DFT results

We ran r2SCAN+rVV10 on rhombohedral CsIn2NpI6 [R3] and found that its Np magnetic moment is 3.85 μB.
We ran r2SCAN+rVV10 on Mo(O2)F5 [Immm] and found that its Mo magnetic moment is 0.50 μB and its O magnetic moment is 0.57 μB.
When trigonal Co2RhIr2 [P-3m1] is calculated with DFT-r2SCAN, the Co magnetic moment is 2.04 μB, the Rh magnetic moment is -0.17 μB and the Ir magnetic moment is 0.15 μB.
When hexagonal MnSn [P6_3/mmc] is calculated with DFT-r2SCAN, the Mn magnetic moment is 3.61 μB and the Sn magnetic moment is -0.22 μB.
When orthorhombic Hf3Co [Imm2] is calculated with DFT-r2SCAN, the Co magnetic moment is 0.82 μB.
When tetragonal ScRh2Cu [P4/mmm] is calculated with DFT-r2SCAN, the Sc magnetic moment is -0.04 μB, the Rh magnetic moment is 0.29 μB and the Cu magnetic moment is 0.10 μB.
When ZrCo4Sn [F-43m] is calculated with DFT-r2SCAN, the Zr magnetic moment is -0.39 μB, the Co magnetic moment is 1.74 μB and the Sn magnetic moment is 0.06 μB.
When orthorhombic Fe2Rh [Cmcm] is calculated with DFT-r2SCAN, the Rh magnetic moment is 1.04 μB.
We ran DFT-r2SCAN on monoclinic Ag2CoCr2S6 [C2/m] and found that its Co magnetic moment is 0.05 μB and its Cr magnetic moment is 2.50 μB.
We ran r2SCAN+U on triclinic CsZnVP6O18 [P1] and found that its V magnetic moment is 1.57 μB.
When tetragonal MnCo2Pt9 [P4/mmm] is calculated with DFT-r2SCAN, the Mn magnetic moment is 4.07 μB and the Co magnetic moment is 2.30 μB.
When monoclinic Ba2CaNpO6 [P2_1/c] is calculated with DFT-r2SCAN, the Np magnetic moment is 1.01 μB.
We ran r2SCAN+U+rVV10 on MnFeBr4 [C2/m] and found that its Mn magnetic moment is 4.55 μB and its Fe magnetic moment is -3.65 μB.
We ran DFT-r2SCAN on monoclinic K3Eu(PO4)2 [P2_1/m] and found that its Eu magnetic moment is 5.97 μB.
When tetragonal V2Co9Ni [P4/mmm] is calculated with DFT-r2SCAN, the V magnetic moment is -1.17 μB and the Ni magnetic moment is 0.88 μB.
We ran DFT-r2SCAN on ScRu4ZnGa2 [P4/mmm] and found that its Sc magnetic moment is -0.07 μB and its Ru magnetic moment is 0.49 μB.
We ran DFT-r2SCAN on tetragonal KEuPd2F8 [I422] and found that its Eu magnetic moment is 6.10 μB and its Pd magnetic moment is -0.06 μB.
When monoclinic UH2I2Cl2 [C2/m] is calculated with r2SCAN+rVV10, the U magnetic moment is 1.87 μB and the Cl magnetic moment is -0.06 μB.
When rhombohedral BaMoF6 [R-3] is calculated with r2SCAN+U, the Mo magnetic moment is 1.12 μB.
When Na2Cr2TaSe6 [C2/m] is calculated with DFT-r2SCAN, the Cr magnetic moment is 3.03 μB and the Ta magnetic moment is 0.54 μB.
When tetragonal GdScGeH [I4/mmm] is calculated with DFT-r2SCAN, the Sc magnetic moment is -0.03 μB.
When orthorhombic VSbSe3 [Pnma] is calculated with r2SCAN+rVV10, the V magnetic moment is 1.83 μB.
We ran r2SCAN+rVV10 on triclinic TlUH2F8 [P-1] and found that its U magnetic moment is 0.86 μB.
We ran DFT-r2SCAN on monoclinic Cs2NpB2O7 [C2/c] and found that its Np magnetic moment is 0.85 μB.
When orthorhombic Cs2KAm2Si4O14 [Cmmm] is calculated with DFT-r2SCAN, the Am magnetic moment is 4.23 μB.
We ran r2SCAN+U+rVV10 on orthorhombic MnF5 [Pnma] and found that its Mn magnetic moment is 1.81 μB.
When rhombohedral K2NaVF6 [R-3m] is calculated with r2SCAN+U, the V magnetic moment is 1.53 μB.
When monoclinic Sr3Ce2UN6 [C2/m] is calculated with DFT-r2SCAN, the Ce magnetic moment is 0.47 μB and the U magnetic moment is -0.90 μB.
When tetragonal CuMoTeO6 [P-42_1m] is calculated with r2SCAN+rVV10, the Cu magnetic moment is 0.71 μB.
When monoclinic CuSiF6·4H2O [P2_1/c] is calculated with r2SCAN+U+rVV10, the Cu magnetic moment is 0.78 μB.
We ran DFT-r2SCAN on rhombohedral RbBe2PuF8 [R32] and found that its Pu magnetic moment is 4.40 μB.
When orthorhombic Ti6Mn5Ru [Immm] is calculated with DFT-r2SCAN, the Ru magnetic moment is 0.24 μB.